DFT (r2SCAN) gives the (001) facet of PdNi3 (P2/m, monoclinic) (slab: large) an O adsorption energy (r2SCAN) of 0.76 eV.

DFT (r2SCAN) gives the (121) facet of SnAu4Pd5 (P4/m, tetragonal) an O adsorption energy (r2SCAN) of 1.54 eV, a r²SCAN adsorption energy of OOH of 3.83 eV and an E_ads(O) − E_ads(OOH) (r²SCAN) of -2.29 eV.

DFT (r2SCAN) predicts that the (0001) facet of Nb2Ti3Zn2N4 (R-3m, rhombohedral) has an O adsorption energy (r2SCAN) of -0.65 eV, a r²SCAN adsorption energy of CO of -0.61 eV and an E_ads(O) − E_ads(CO) (r²SCAN) of -0.04 eV.

DFT (r2SCAN) gives the (110) facet of SnPtCoMn (F-43m, cubic) (slab: large) an O adsorption energy (r2SCAN) of 0.13 eV.

DFT (r2SCAN) gives the (001) surface of Pt2FeAl (Pmmn) an O adsorption energy (r2SCAN) of -0.13 eV, a C adsorption energy (r2SCAN) of 3.28 eV and a r2SCAN adsorption energy of C relative to that of O of 3.41 eV.

DFT (r2SCAN) gives the (001) facet of Pd4IrCo4 (Cmcm, orthorhombic) (slab: large) an O adsorption energy (r2SCAN) of 0.94 eV.

DFT (r2SCAN) predicts that the (001) surface of TiW2Au (P4/nmm) has an O adsorption energy (r2SCAN) of 0.12 eV, a r²SCAN adsorption energy of OH of -0.11 eV and an E_ads(O) − E_ads(OH) (r²SCAN) of 0.23 eV.

DFT (r2SCAN) gives the (001) facet of Cd2NiTi4 (I4/mmm, tetragonal) (slab: large) an O adsorption energy (r2SCAN) of 0.41 eV.

DFT (r2SCAN) predicts that the (221) facet of ScB4 (P4/mbm, tetragonal) has an O adsorption energy (r2SCAN) of -2.76 eV.

DFT (r2SCAN) gives the (001) surface of Pt3AuHgIn (C2/m) (slab: large) an O adsorption energy (r2SCAN) of 2.38 eV, a r²SCAN adsorption energy of OOH of 4.26 eV and an E_ads(O) − E_ads(OOH) (r²SCAN) of -1.88 eV.

DFT (r2SCAN) predicts that the (013) facet of Fe2B (Fddd, orthorhombic) (slab: large) has an O adsorption energy (r2SCAN) of -0.98 eV.

DFT (r2SCAN) gives the (001) facet of Zn4Ru30MgSi (P-1, triclinic) an O adsorption energy (r2SCAN) of -0.23 eV, a C adsorption energy (r2SCAN) of 2.97 eV and a r2SCAN adsorption energy of C relative to that of O of 3.19 eV.

DFT (r2SCAN) predicts that the (100) facet of TaCu6O8 (I422, tetragonal) has an O adsorption energy (r2SCAN) of 2.08 eV, a r²SCAN adsorption energy of OOH of 3.49 eV and an E_ads(O) − E_ads(OOH) (r²SCAN) of -1.41 eV.

DFT (r2SCAN) predicts that the (010) facet of Au4Pd5Sc (Cmmm, orthorhombic) (slab: large) has an O adsorption energy (r2SCAN) of 2.79 eV, a r²SCAN adsorption energy of OOH of 4.37 eV and an E_ads(O) − E_ads(OOH) (r²SCAN) of -1.57 eV.

DFT (r2SCAN) gives the (001) surface of Co5ZnGeSi (Pmmn) (slab: large) an O adsorption energy (r2SCAN) of 0.10 eV.

DFT (r2SCAN) gives the (101) facet of InZn2Cu4O8 (I4/mmm, tetragonal) (slab: large) an O adsorption energy (r2SCAN) of 2.07 eV, a r²SCAN adsorption energy of OOH of 3.17 eV and an E_ads(O) − E_ads(OOH) (r²SCAN) of -1.09 eV.

DFT (r2SCAN) predicts that the (010) surface of GeIrO4 (Cmmm) (slab: large) has an O adsorption energy (r2SCAN) of 2.64 eV, a r²SCAN adsorption energy of OOH of 3.30 eV and an E_ads(O) − E_ads(OOH) (r²SCAN) of -0.66 eV.

DFT (r2SCAN) predicts that the (001) facet of Mo4SiB4 (P-4m2, tetragonal) has an O adsorption energy (r2SCAN) of -0.30 eV.

DFT (r2SCAN) predicts that the (001) surface of Na3Li2Cu5O6F2 (P21/m) (slab: large) has an O adsorption energy (r2SCAN) of 3.71 eV, a r²SCAN adsorption energy of OOH of 4.10 eV and an E_ads(O) − E_ads(OOH) (r²SCAN) of -0.39 eV.

DFT (r2SCAN) gives the (0001) facet of Pt2Ti9C8 (R-3m, rhombohedral) (slab: large) an O adsorption energy (r2SCAN) of 0.76 eV.

DFT (r2SCAN) gives the (001) surface of CrMn5RhIr5Pd (I4mm) an O adsorption energy (r2SCAN) of -1.35 eV, a N adsorption energy (r2SCAN) of -1.40 eV and a r2SCAN adsorption energy of N relative to that of O of -0.05 eV.

DFT (r2SCAN) gives the (113) surface of MnNi2Pt3 (Pmmm) an O adsorption energy (r2SCAN) of 0.15 eV.

DFT (r2SCAN) predicts that the (101) surface of Li2BiCu4O8 (I4/mmm) (slab: large) has an O adsorption energy (r2SCAN) of 2.68 eV, a r²SCAN adsorption energy of OOH of 3.70 eV and an E_ads(O) − E_ads(OOH) (r²SCAN) of -1.03 eV.

DFT (r2SCAN) gives the (211) facet of Sn2Pd (Pa-3, cubic) (slab: large) an O adsorption energy (r2SCAN) of -0.08 eV, a r²SCAN adsorption energy of CO of -0.72 eV and an E_ads(O) − E_ads(CO) (r²SCAN) of 0.64 eV.

DFT (r2SCAN) predicts that the (100) surface of Rh2FeGa (P4/mmm) has an O adsorption energy (r2SCAN) of -0.64 eV.

DFT (r2SCAN) gives the (11-21) surface of IrB (P-6m2) an O adsorption energy (r2SCAN) of -0.68 eV, a N adsorption energy (r2SCAN) of -1.01 eV and a r2SCAN adsorption energy of N relative to that of O of -0.33 eV.

DFT (r2SCAN) predicts that the (109) facet of Pt5NiCo3 (I4mm, tetragonal) has an O adsorption energy (r2SCAN) of 0.20 eV.

DFT (r2SCAN) predicts that the (001) facet of AlFe6Ge (Pmmn, orthorhombic) (slab: large) has an O adsorption energy (r2SCAN) of -0.82 eV.

DFT (r2SCAN) gives the (0001) facet of Cu3Li (P6_3/mmc, hexagonal) an O adsorption energy (r2SCAN) of 0.08 eV, a r²SCAN adsorption energy of CO of -1.02 eV and an E_ads(O) − E_ads(CO) (r²SCAN) of 1.11 eV.

DFT (r2SCAN) gives the (001) facet of Ni5Fe4 (C2/m, monoclinic) (slab: large) an O adsorption energy (r2SCAN) of -0.31 eV.

DFT (r2SCAN) gives the (115) facet of Ir3Co7 (Amm2, orthorhombic) an O adsorption energy (r2SCAN) of -0.33 eV.

DFT (r2SCAN) predicts that the (110) facet of Al2Co3Fe (P4/mmm, tetragonal) has an O adsorption energy (r2SCAN) of -0.79 eV.